| formula | space group | system | theory | result |
|---|---|---|---|---|
| TiCrSiC3 | #156 | - | MACE-MPA-0 (machine-learned potential) | C44 48.60 GPa; VRH Poisson's ratio 0.309 |
| AlZn3Ba | #107 | - | LDA | computed energy band gap 0.00 eV |
| ZrLiSe2 | #164 | [0001] axis strained uniaxially by -1.5% | r2SCAN+SOC | computed energy band gap 0.00 eV |
| Bi4S3OCl4 | #156 | - | BEEF-vdW | formation energy -0.83 eV/atom |